{"compound": "AlGaN₂", "space_group": "P3m1", "system": "(11-20) surface, d_slab = 7.9 Å", "method": "PET-OMat-S (machine-learned potential)", "specific surface energy [J/m2]": 1.97}
{"compound": "Sr2CuO4", "space_group": "I4/mmm", "system": "(001) surface, 12.1 Å film", "method": "r2SCAN", "remark": "doubtful: it includes the strain energy of another functional's geometry", "specific surface energy [J/m2]": 0.57}
{"compound": "RuIr", "space_group": "C2/m", "system": "(100) surface, 4.4 Å film", "method": "r2SCAN", "remark": "doubtful: it includes the strain energy of another functional's geometry", "specific surface energy [J/m2]": 2.53}
{"compound": "GaTa4Se8", "space_group": "F-43m", "system": "(001) surface, 5.2 Å film", "method": "PBEsol", "specific surface energy [J/m2]": 0.47}
{"compound": "Ti₂PBr", "space_group": "P-6m2", "system": "(11-20) surface, d_slab = 6.7 Å", "method": "SevenNet-l3i5 (machine-learned potential)", "specific surface energy [J/m2]": 1.06}
{"compound": "monoclinic ZrO₂", "space_group": "P2₁/c", "system": "(0 1 0) surface, d_slab = 7.8 Å", "method": "SevenNet-l3i5 (machine-learned potential)", "specific surface energy [J/m2]": 2.00, "expt.": "ZrO2 (monoclinic, P21/c): mean surface energy = 3.4 J/m² (surface enthalpy, anhydrous surface, averaged over facets, calorimetry on nanoparticles)"}
{"compound": "AgKTe", "space_group": "P4/nmm", "system": "(1 0 0) surface, d_slab = 11.8 Å", "method": "r2SCAN+D4", "remark": "doubtful: it includes the strain energy of another functional's geometry", "specific surface energy [J/m2]": 0.38}
{"compound": "AlGaScN₃", "space_group": "Imm2", "system": "(0 1 0) surface, d_slab = 4.4 Å", "method": "PET-OMat-S (machine-learned potential)", "specific surface energy [J/m2]": 0.87}
{"compound": "Sc₂GaN₃", "space_group": "P-3m1", "system": "(10-10) surface, d_slab = 5.5 Å", "method": "PBEsol", "remark": "doubtful: it includes the strain energy of another functional's geometry", "specific surface energy [J/m2]": 2.01}
{"compound": "Fe₂SrAs₂", "space_group": "I4/mmm", "system": "(1 0 1) surface, d_slab = 7.4 Å", "method": "PBEsol", "remark": "doubtful", "specific surface energy [J/m2]": 1.37}
{"compound": "SnFe₃", "space_group": "P6₃/mmc", "system": "(0001) surface, d_slab = 4.3 Å", "method": "PET-OMat-S (machine-learned potential)", "specific surface energy [J/m2]": 1.39}
{"compound": "rutile SnO₂", "system": "(1 0 0) surface, d_slab = 11.9 Å", "method": "PBE", "remark": "doubtful: it includes the strain energy of another functional's geometry", "specific surface energy [J/m2]": 1.03}
{"compound": "bcc In", "system": "(1 1 0) surface, d_slab = 13.2 Å", "method": "r2SCAN", "specific surface energy [J/m2]": 0.37, "expt.": "In (I4/mmm): mean surface energy = 0.63 J/m² (generally measured just below the melting point)"}
{"compound": "LiFe6Ge4", "space_group": "R-3m", "system": "(0001) surface, 6.4 Å film", "method": "MACE-MPA-0 (machine-learned potential)", "specific surface energy [J/m2]": 1.44}
{"compound": "petříčekite (CuSe₂)", "system": "(1 0 0) surface, d_slab = 9.9 Å", "method": "PET-OMat-S (machine-learned potential)", "specific surface energy [J/m2]": 0.39}
{"compound": "Mo₆Ti", "space_group": "C2/m", "system": "(1 0 0) surface, d_slab = 8.9 Å", "method": "PBE", "remark": "doubtful: it includes the strain energy of another functional's geometry", "specific surface energy [J/m2]": 2.93}
{"compound": "TiZrSi₂", "space_group": "Pmn2₁", "system": "(0 1 0) surface, d_slab = 13.5 Å", "method": "PBE", "specific surface energy [J/m2]": 2.41}
{"compound": "Re", "space_group": "P6₃/mmc", "system": "(0001) surface, d_slab = 11.2 Å", "method": "WC", "specific surface energy [J/m2]": 3.02}
{"compound": "Na3VO4", "space_group": "I-42m", "system": "(100) surface, 12.5 Å film", "method": "PET-OMat-S+D3(BJ) (machine-learned potential)", "specific surface energy [J/m2]": 0.99}
{"compound": "NbHf₄C₃N₂", "space_group": "Imm2", "system": "(0 1 0) surface, d_slab = 4.5 Å", "method": "PBEsol", "specific surface energy [J/m2]": 1.99}
{"compound": "Ta₃Hf₂", "space_group": "C2/m", "system": "(0 0 1) surface, d_slab = 8.7 Å", "method": "MACE-MPA-0 (machine-learned potential)", "specific surface energy [J/m2]": 2.12}
{"compound": "rock-salt KCl", "space_group": "Fm-3m", "system": "(1 1 0) surface, d_slab = 9.0 Å", "method": "PET-MAD-S 1.6+D3(BJ) (machine-learned potential)", "specific surface energy [J/m2]": 0.39, "expt.": "KCl (Fm-3m): surface energy = 0.11 J/m² (298 K)"}
{"compound": "C11b Cr2Al", "space_group": "I4/mmm", "system": "(100) surface, 7.3 Å film", "method": "PET-OMat-S (machine-learned potential)", "specific surface energy [J/m2]": 2.63}
{"compound": "wurtzite GaP", "system": "(11-20) surface, d_slab = 11.5 Å", "method": "PBEsol", "specific surface energy [J/m2]": 0.78, "expt.": "GaP (zinc-blende, F-43m): surface energy = 1.9 J/m² ((110) face)"}